Formula & Space group & Case & Functional & Result \\
\hline
(001)-oriented BiAlO₃ surface & C2/m & 13.5 Å slab & GGA-PBE & EA 3.40 eV \\
InGa3AlAs5 & Cm & - & PET-OMAD-S (machine-learned potential) & bulk elastic modulus 61 GPa \\